Interstitial C in β-Ga2O3 in C2/m (net spin 0 μB at charge 0 and 1 μB at charge -1, in a metastable form at charge 0) was studied in DD-r²SCAN (remark: a lower electronic state was found; one vibration describes it poorly; the host also self-traps holes; such values missed their lab check), where its spectral width of the emission at T = 0 K (h⁺ capture, initial q = -1) equals 0.53 eV.

Within PBEsol, the non-polar Pbcn phase of HfO$_2$ with 6.25% of the cations replaced by Gd and 1.56% of the O sites vacant for charge compensation (fully relaxed, single Hf$_{30}$Gd$_2$O$_{63}$ SQS) (remark: not checked against measurements) is found to have a shortest pseudocubic lattice parameter of 4.963 Å, an intermediate pseudocubic lattice parameter of 5.200 Å and a length of the longest pseudocubic cell edge of 5.654 Å.

Within r²SCAN+rVV10, WF6 adsorbed on a full inhibitor layer of butanethiol (bound by BuSH → C4H9S* + ½ H2; 5.6 per nm²), less one molecule per cell, on clean TiN(100) surface (lateral cell area: 1.78 nm²) (remark: not checked against measurements; it binds more strongly between the inhibitors; the reference layer relaxed to a lower form) is found to have a molecular E$_{ads}$, negative for exothermic adsorption of -0.61 eV.

Within r²SCAN-D4//PBE0-D3(BJ), the gas-phase reaction CrI3 → CrI2 + I is found to have a bond strength as the dissociation enthalpy at T = 298 K of 183.8 kJ/mol.

B on Si's site next to Pt on Si's site in diamond cubic Si in Fd-3m (charge 0, Cs but nearly C3v symmetry, atom: the defect's B, with 3 Si and 1 Pt as neighbours) was studied in r2SCAN, where its on-site force constant along the stiffest axis (all other atoms fixed) equals 12.5 eV/Å², its middle eigenvalue of the on-site force-constant matrix with all other atoms held fixed equals 10.4 eV/Å² and its self-force constant along the softest principal axis with the rest of the lattice frozen equals 9.26 eV/Å².

a Si dangling bond (backed by two Ge and one Si) near the interface of HfO2/SiO2 on Si0.75Ge0.25(001) strained to Si (0.6 Å into the Si0.75Ge0.25 from interface 4, the lower (001) face of Si0.75Ge0.25 against SiO2, total charge 0, reaction: Si-H → H in one of that atom's back bonds) was studied in RPBE + transition-state theory with a kT/h prefactor (remark: one path at one site in one model; the same calculation in HSE06 missed its lab check), where its lg(k$_f$/s⁻¹), ZPE-corrected, at 125 °C equals -3.9, its lg(k$_f$/s⁻¹), ZPE-corrected, at 400 °C equals 3.2, its log10 k$_r$ (s⁻¹, ZPE-corrected, T = 125 °C) equals 10.6 and its log10 k$_r$ (s⁻¹, ZPE-corrected, T = 400 °C) equals 11.7.

The reaction MoCl5 → MoCl4* + Cl* at a full inhibitor layer of aniline (bound by aniline → aniline*; 1.8 per nm²), less one molecule per cell, on clean (111) facet of Pt (lateral cell area: 1.67 nm²) was studied in optB88-vdW//r²SCAN+rVV10 (remark: not checked against measurements), where its TS energy relative to separated reactants equals -2.91 eV, its reaction barrier from the adsorbed state equals 0.12 eV and its shift of the transition-state energy by the inhibitor, inhibited less uninhibited surface, each at its best site equals -0.57 eV.

Within r²SCAN with spin–orbit coupling + Boltzmann transport with a constant mean free path, orthorhombic Sc$_9$Ni$_5$Ge$_8$ in Immm, no. 71 (r2SCAN-optimized geometry with lattice parameters a < b < c) (remark: the same calculation in r2SCAN missed its lab check; a component's sign depends on the scattering that is assumed; may not be converged; so anisotropic that a polycrystal's value can lie far from the mean) is found to have a low-field ordinary Hall constant at 295 K for a field applied along the a direction (positive if hole-like) of 6.89 ×10⁻¹⁰ m³/C, a 295 K ordinary Hall coeff. (low field, B along b, − for electrons, + for holes) of -1.34 ×10⁻¹⁰ m³/C, a R$_H$ (ordinary, B → 0, B ∥ c, T = 295 K, negative if electron-like) of 1.11 ×10⁻¹⁰ m³/C and a 295 K ordinary Hall coeff. (low field, avg. over directions, − for electrons, + for holes) of 2.22 ×10⁻¹⁰ m³/C.

C replacing Ga in zinc-blende GaP in F-43m, no. 216 was studied in DD-RSH-CAM, where its C–P nearest-neighbour bond length for charge +1 equals 1.99 Å, its magnitude of the C displacement from its lattice site for defect charge +1 equals 0.02 Å, its C–P nearest-neighbour bond length for charge 0 equals 1.87 Å, its magnitude of the C displacement from its lattice site for defect charge 0 equals 0.43 Å, its C–P nearest-neighbour bond length for charge -1 equals 1.82 Å and its magnitude of the C displacement from its lattice site for defect charge -1 equals 0.87 Å.

A pair made of an O vacancy and interstitial H in monoclinic HfO$_2$ (charge +1, at a 3-fold site of O, C1 symmetry, local vibrational mode: the 2nd highest of 2) was studied in PBEsol at r²SCAN's lattice (remark: the H fills the vacancy), where its harmonic vibrational frequency equals 1072 cm⁻¹.

Within optB88-vdW//rev-vdW-DF2, the surface reaction Mo(C$_6$H$_6$)(NH$_3$)(ads) → Mo(C$_6$H$_6$)(NH$_2$)(ads) + H(ads) on the Mo/N-terminated (001) plane of β-Mo$_2$N (remark: this method puts whole depositions too far uphill; close to its periodic image, so may depend on the cell's size) is found to have a reaction energy at infinite separation of the adsorbed species of -0.61 eV.

the aqueous-phase breaking of the Ge-H bond of GeH$_3$-H by the F⁻ ion (with 3 extra water molecules treated explicitly, 1 mol L⁻¹ etchant, direct pathway involving no adduct) was studied in ωB97M-V/C-PCM//B3LYP-D4 (remark: this method missed its lab check), where its G$_{rel}$ of the reactant complex (RC) at 25 °C, with the infinitely separated reactants set to zero equals 39.7 kJ/mol, its G(TS) − ΣG(isolated reactants) at 25 °C for Ge–F formation and Ge–H scission with H transfer equals 165.8 kJ/mol and its ΔG$_{PC}$ relative to isolated reactants (T = 25 °C) equals 40.3 kJ/mol.

splitting of chemisorbed SiCl$_2$F into adsorbed SiCl$_2$ and a fluorine adatom on Si-terminated Mo$_3$Si(110) was studied in harmonic transition-state theory on RPBE//rev-vdW-DF2, where its log10 of the rate constant of the forward reaction in s⁻¹ at 200 °C equals 6.8, its log10 of the rate constant of the forward reaction in s⁻¹ at 300 °C equals 7.9, its log10 of the rate constant of the forward reaction in s⁻¹ at 400 °C equals 8.7 and its log₁₀(k_−1/s⁻¹), reverse step, per site with θ = 1 for each reacting adsorbate, T = 300 °C equals 9.8.

Within PW6B95-D3(BJ)//ωB97X-D3(BJ), the gas-phase reaction CoCp(CO)2 + Si(CH3)(OSiH3)3 → Co(CH3)(CO)2 + Si(OSiH3)3(cyclo[CHCHCHCHCH]) (second reactant: a molecular model of a methyl; surface modeled: a low-k organosilicate) (remark: not checked against measurements) is found to have a singlet TS enthalpy at 298 K with respect to the isolated reactants (step 1 of 2) of 210.6 kJ/mol.

Within transition-state theory on optB88-vdW//r²SCAN+rVV10, the reaction N-H* + HfCpCl3 → N-Hf(C5H5)Cl2* + HCl (HfCpCl3 = trichloro(cyclopentadienyl)hafnium) on amorphous Si3N4 with 4.3 NH2 and 4.3 NH per nm² (1.16 nm² cell, gas at 10 Pa) (remark: r2SCAN+rVV10 missed its lab check on sticking probabilities; its edge-sharing tetrahedra may be unusually reactive; one patch of a glass that a learned potential made; the adsorbed by-product has given its proton to another atom; the slab has a lower form) is found to have a log10 of the net turnover frequency in s⁻¹ at 150 °C, neglecting competing reactions of 3.2, a log10 of the net turnover frequency in s⁻¹ at 250 °C, neglecting competing reactions of 2.6, a log10 of the net turnover frequency in s⁻¹ at 350 °C, neglecting competing reactions of 1.6 and a log10 of the net turnover frequency in s⁻¹ at 450 °C, neglecting competing reactions of 0.9.

Within B2GP-PLYP-D3(BJ)//ωB97X-D3(BJ), the gas-phase dissociative electron attachment e⁻ + RhHCl2 → RhHCl + Cl⁻ (remark: not checked against measurements; a ground state's spin is unsure) is found to have a thermochemical onset at 0 K of -0.65 eV.